Computed values

## Sn, (110) film, about 8 Å thick
BLYP results
density of states within about 0.2 eV of the Fermi level: 0.528 states/eV per atom